When tetragonal RbCd2Bi2 (space group I4/mmm) is calculated with DFT-PBEsol, the logarithmically averaged phonon energy ħω_log is 3.6 meV, the defect-free London length λL is 80 nm, the coherence length ξ of the defect-free superconductor is 325 nm, the superconducting gap variation over the Fermi surface is 51 % and the electron–phonon coupling constant times mean square phonon energy is 26 meV².
We ran DFT-PBEsol on cubic NbO (space group Pm-3m) and found that its logarithmically averaged phonon energy ħω_log is 26.7 meV, its defect-free London length λL is 43 nm, its coherence length ξ of the defect-free superconductor is 401 nm, its superconducting gap variation over the Fermi surface is 96 % and its electron–phonon coupling constant times mean square phonon energy is 500 meV².
When hexagonal MgNi3B2 (space group P6222) is calculated with DFT-PBEsol, the logarithmically averaged phonon energy ħω_log is 29.4 meV and the electron–phonon coupling constant times mean square phonon energy is 183 meV².
We ran DFT-PBEsol on hexagonal ordered Hf0.5Ti1.5Al (space group P-6m2) and found that its logarithmically averaged phonon energy ħω_log is 18.6 meV, its defect-free London length λL is 72 nm, its coherence length ξ of the defect-free superconductor is 230 nm, its superconducting gap variation over the Fermi surface is 59 % and its electron–phonon coupling constant times mean square phonon energy is 224 meV².
When cubic Ti6PtGe (space group Pm-3) is calculated with DFT-PBEsol, the logarithmically averaged phonon energy ħω_log is 21.5 meV, the defect-free London length λL is 81 nm, the coherence length ξ of the defect-free superconductor is 60 nm, the superconducting gap variation over the Fermi surface is 28 % and the electron–phonon coupling constant times mean square phonon energy is 328 meV².
We ran DFT-PBEsol on cubic NiAsSe (space group P213) and found that its logarithmically averaged phonon energy ħω_log is 18.5 meV and its electron–phonon coupling constant times mean square phonon energy is 118 meV².
We ran DFT-PBEsol on hexagonal HfTiAl (space group P63/mmc) and found that its logarithmically averaged phonon energy ħω_log is 15.0 meV, its defect-free London length λL is 65 nm, its coherence length ξ of the defect-free superconductor is 519 nm and its electron–phonon coupling constant times mean square phonon energy is 171 meV².
We ran DFT-PBEsol on rhombohedral Ba2N (space group R-3m) and found that its logarithmically averaged phonon energy ħω_log is 15.9 meV, its defect-free London length λL is 109 nm, its coherence length ξ of the defect-free superconductor is 150 nm, its superconducting gap variation over the Fermi surface is 65 % and its electron–phonon coupling constant times mean square phonon energy is 258 meV².
We ran DFT-PBEsol on tetragonal KNi4Be2As2 (space group P4/mmm) and found that its logarithmically averaged phonon energy ħω_log is 15.7 meV and its electron–phonon coupling constant times mean square phonon energy is 129 meV².